formula  symmetry  theory  remark  energy of mixing from CaF2 and CdF2 in the Fm-3m structure [meV/atom]
CaCdF4  P4/mmm  WC  doubtful: it includes the strain energy of another functional's geometry  2.187